Simulation summary

Q: What does DFT (PBEsol) give for Sb substituting for Ti in Cs2Ag2TiS4 [P42/mcm] (1 in 4)?
A: The substitutional energy is 5.1 eV.

Q: What does PET-MAD-S 1.6 (machine-learned potential) give for Si substituting for Al (next to 4 As) in Al3As2Sb [Pmn21] (1 in 12)?
A: The substitutional energy is 1.5 eV.

Task: estimate the r2SCAN meta-GGA result for Te-site P (site 2 of 2) in Ag<sub>2</sub>Ga<sub>2</sub>SeTe<sub>3</sub> [C2] (1 in 12).
Answer: substitutional energy 1.0 eV

Task: estimate the HSE06 hybrid DFT result for La-site W in La<sub>2</sub>Cu<sub>2</sub>O<sub>5</sub> [Pbam] (1 in 8) (remark: doubtful: the run may have ended in a false, metastable or unconverged electronic or spin state).
Answer: substitutional energy 2.5 eV

Q: What does PET-OMAD-S (machine-learned potential) give for As-site Si (site 2 of 3) in Ca<sub>2</sub>Pt<sub>3</sub>CuAs<sub>4</sub> [C222] (1 in 12)?
A: The substitutional energy is -0.6 eV.

Q: What does DFT-LDA give for In substituting for Zn in Rb4CdZnSn2 [C2/m] (1 in 4) (remark: doubtful: it includes the strain energy of another functional's geometry)?
A: The substitutional energy is -0.1 eV.

Q: What does r2SCAN+rVV10 give for Mo-site vanadium in MoNi<sub>2</sub>Si<sub>3</sub> [Pmc2<sub>1</sub>] (1 in 4)?
A: The substitutional energy is 0.1 eV.

Task: estimate the HSE06 hybrid DFT result for Zn substituting for Ga in a sheet of RhGaSe3 (1 in 4).
Answer: substitutional energy 1.1 eV

Q: What does DFT (PBEsol) give for Ga-site In (site 4 of 4) in Ga<sub>4</sub>Al<sub>2</sub>P<sub>3</sub>Sb<sub>3</sub> [P3m1] (1 in 12)?
A: The substitutional energy is 0.0 eV.

Task: estimate the HSE06 hybrid DFT result for Ir-site Pt in Rb<sub>3</sub>IrO<sub>4</sub> [I4/mmm] (1 in 4) (remark: doubtful: it includes the strain energy of another functional's geometry).
Answer: substitutional energy 1.2 eV

Task: estimate the DFT (PBEsol) result for Pd-site Ni in Hf<sub>2</sub>FePdCu<sub>2</sub>Al<sub>2</sub> [Pmm2] (1 in 4).
Answer: substitutional energy 0.4 eV

Task: estimate the HSE06 hybrid DFT result for Bi-site Ge (site 1 of 2) in Ni<sub>2</sub>InBi [P-6m2] (1 in 9) (remark: doubtful: it includes the strain energy of another functional's geometry).
Answer: substitutional energy -0.2 eV